Computed values

* intermediate state in Ga-N bond cleavage by HF(aq) in GaN modeled as the cluster GaCl<sub>2</sub>(H<sub>2</sub>O)-NH<sub>2</sub>, 3 further explicit waters, etchant at 1 mol/L, a path on which the metal first binds the new group; at this point: with the bond whole and a new group other than water on the metal: ωB97M-V/SMD//B3LYP-D4 Ga-N WBO (bond to leaving group) 0.53, charge of the central Ga in Knizia's intrinsic atomic orbital scheme 1.10 e, intrinsic atomic orbital (IAO) charge of the departing nitrogen -0.80 e, Wiberg index of the Ga–F bond just formed 0.53
* intermediate in the aqueous cleavage of the Ga-N bond of Ga(OH)2(H2O)-NHGa(OH)2(H2O) (a cluster model of GaN) by HF with H3O⁺, 3 further explicit waters, etchant at 1 mol/L, its parts already together, a path on which the metal first binds the new group; at this point: with the bond whole and a new group other than water on the metal: ωB97M-V/SMD//B3LYP-D4 Ga-N WBO (bond to leaving group) 0.56, charge of the central Ga in Knizia's intrinsic atomic orbital scheme 1.42 e, intrinsic atomic orbital (IAO) charge of the departing nitrogen -0.95 e, Wiberg index of the Ga–F bond just formed 0.59
* the first intermediate in the aqueous cleavage of the Ga-N bond of Ga(OH)2(H2O)-NHGa(OH)2(H2O) (a cluster model of GaN) by HF2⁻ with NH4⁺, 3 further explicit waters, etchant at 1 mol/L, its parts already together, a path on which the metal first binds the new group; at this point: with the bond whole and a new group other than water on the metal: ωB97M-V/SMD//B3LYP-D4 Ga-N WBO (bond to leaving group) 0.51, charge of the central Ga in Knizia's intrinsic atomic orbital scheme 1.38 e, intrinsic atomic orbital (IAO) charge of the departing nitrogen -0.96 e, Wiberg index of the Ga–F bond just formed 0.56
* second transition state in the aqueous cleavage of the Ga-N bond of [Ga(OH)3-NH2]⁻ (a cluster model of GaN in an alkali) by H2O2 (keeping its O-O bond), 3 further explicit waters, etchant at 1 mol/L, a path on which the metal first binds the new group; at this point: Ga-N breaks: ωB97M-V/SMD//B3LYP-D4 Ga-N WBO (bond to leaving group) 0.10, charge of the central Ga in Knizia's intrinsic atomic orbital scheme 1.29 e, intrinsic atomic orbital (IAO) charge of the departing nitrogen -0.84 e
* second transition state in the aqueous cleavage of the Ga-N bond of Ga(OH)2(H2O)-NHGa(OH)2(H2O) (a cluster model of GaN) by two HF, 3 further explicit waters, etchant at 1 mol/L, its parts already together, a path on which the metal first binds the new group; at this point: Ga-F forms: ωB97M-V/SMD//B3LYP-D4 Ga-N WBO (bond to leaving group) 0.53, charge of the central Ga in Knizia's intrinsic atomic orbital scheme 1.35 e, intrinsic atomic orbital (IAO) charge of the departing nitrogen -0.95 e, WBI of the forming Ga–F bond 0.16
* intermediate in the aqueous cleavage of the Ga-N bond of [Ga(OH)3-NH2]⁻ (a cluster model of GaN in an alkali) by HF with H3O⁺, 3 further explicit waters, etchant at 1 mol/L, its parts already together, a path on which the metal first binds the new group; at this point: with the bond whole and a new group other than water on the metal: ωB97M-V/SMD//B3LYP-D4 Ga-N WBO (bond to leaving group) 0.50, charge of the central Ga in Knizia's intrinsic atomic orbital scheme 1.44 e, intrinsic atomic orbital (IAO) charge of the departing nitrogen -0.79 e, Wiberg index of the Ga–F bond just formed 0.58
* first transition state of Ga-N bond breaking in the aqueous etching of GaN by H<sub>2</sub>SO<sub>4</sub> (modeled with the Ga(OH)<sub>2</sub>(H<sub>2</sub>O)-NHGa(OH)<sub>2</sub>(H<sub>2</sub>O) cluster), 3 further explicit waters, etchant at 1 mol/L, its parts already together, a path on which the metal first binds the new group; at this point: Ga-O forms and H transfer: ωB97M-V/SMD//B3LYP-D4 (remark: the vibrations don't confirm a saddle) Ga-N WBO (bond to leaving group) 0.52, charge of the central Ga in Knizia's intrinsic atomic orbital scheme 1.36 e, intrinsic atomic orbital (IAO) charge of the departing nitrogen -0.95 e, WBI of the forming Ga–O bond 0.08
* transition state in the aqueous cleavage of the Ga-N bond of Ga(OH)2(H2O)-NH2 (a cluster model of GaN) by OH⁻, 3 further explicit waters, etchant at 1 mol/L, hydrolysis; at this point: Ga-N breaks: ωB97M-V/SMD//B3LYP-D4 Ga-N WBO (bond to leaving group) 0.13, charge of the central Ga in Knizia's intrinsic atomic orbital scheme 1.29 e, intrinsic atomic orbital (IAO) charge of the departing nitrogen -0.83 e
* intermediate state in Ga-N bond cleavage by HCl(aq) in GaN modeled as the cluster Ga(OH)<sub>2</sub>(H<sub>2</sub>O)-NHGa(OH)<sub>2</sub>(H<sub>2</sub>O), 3 further explicit waters, etchant at 1 mol/L, its parts already together, a path on which the metal first binds the new group; at this point: with the bond whole and a new group other than water on the metal: ωB97M-V/SMD//B3LYP-D4 Ga-N WBO (bond to leaving group) 0.53, charge of the central Ga in Knizia's intrinsic atomic orbital scheme 1.22 e, intrinsic atomic orbital (IAO) charge of the departing nitrogen -0.95 e, Wiberg index of the Ga–Cl bond just formed 0.82
* the first transition state in the aqueous cleavage of the Ga-N bond of Ga(OH)2(H2O)-NHGa(OH)2(H2O) (a cluster model of GaN) by Cl⁻, 3 further explicit waters, etchant at 1 mol/L, a path on which the metal first binds the new group; at this point: Ga-Cl forms and H transfer: ωB97M-V/SMD//B3LYP-D4 Ga-N WBO (bond to leaving group) 0.50, charge of the central Ga in Knizia's intrinsic atomic orbital scheme 1.24 e, intrinsic atomic orbital (IAO) charge of the departing nitrogen -0.96 e, WBI of the forming Ga–Cl bond 0.35
* second transition state in the aqueous cleavage of the Ga-N bond of [Ga(OH)3-NH2]⁻ (a cluster model of GaN in an alkali) by HF, 3 further explicit waters, etchant at 1 mol/L, a path on which the metal first binds the new group; at this point: Ga-N breaks: ωB97M-V/SMD//B3LYP-D4 Ga-N WBO (bond to leaving group) 0.09, charge of the central Ga in Knizia's intrinsic atomic orbital scheme 1.35 e, intrinsic atomic orbital (IAO) charge of the departing nitrogen -0.84 e
* second transition state of Ga-N bond breaking during aqueous etching of GaN with H<sub>3</sub>PO<sub>4</sub> (modeled by the Ga(OH)<sub>2</sub>(H<sub>2</sub>O)-NHGa(OH)<sub>2</sub>(H<sub>2</sub>O) cluster), 3 further explicit waters, etchant at 1 mol/L, a path on which the metal first binds the new group; at this point: Ga-N breaks and H transfer: ωB97M-V/SMD//B3LYP-D4 Ga-N WBO (bond to leaving group) 0.08, charge of the central Ga in Knizia's intrinsic atomic orbital scheme 1.36 e, intrinsic atomic orbital (IAO) charge of the departing nitrogen -0.99 e